Simulation summary

Crystal; Space group; Theory; Result
C7H7IO2; P21; r²SCAN+rVV10; "mean Bader charge (C) 0.27 e; mean Bader charge (H) 0.05 e; mean Bader charge (O) -1.19 e; mean Bader charge (I) 0.18 e"
orthorhombic TaLa3N4; Pmn2_1, orthorhombic; DFT (r2SCAN); "electrons per atom (filled shells, N 2p) 4.0; band centre from the Fermi level (filled shells, N 2p) -4.04 eV"
Ag2CdSnSe4; Pm; hybrid DFT (HSE06); theoretical band gap with spin-orbit coupling 0.00 eV
MgNiGe2; Cmcm; DFT (r2SCAN); "colour CIELAB (L*) 80; colour CIELAB (a*) 1; colour CIELAB (b*) 1; colour CIELAB (C*) 2"